Computed values

HoCu2In (Fm-3m) | r2SCAN+rVV10 | energy of formation: -0.40 eV per atom
rhombohedral TiNb3O6 (R-3) | r2SCAN+U+rVV10 | energy of formation: -2.82 eV per atom
cubic Ti2Ir6B (Fm-3m) | DFT-r2SCAN | energy of formation: -0.76 eV per atom
tetragonal Ba3V2O7 (I4/mmm) | DFT-HSE06 | energy of formation: -2.82 eV per atom
rhombohedral Sc3TaZn3 (R3m) | DFT-r2SCAN | energy of formation: -0.08 eV per atom
CuAu-ordered Ga0.5Al0.5As (P-4m2) | HSEsol | energy of formation: -0.52 eV per atom
trigonal TmCuTe2 (P3m1) | DFT-r2SCAN | energy of formation: -1.02 eV per atom
quadruple perovskite LaCu3Cr4O12 | r2SCANh | energy of formation: -2.02 eV per atom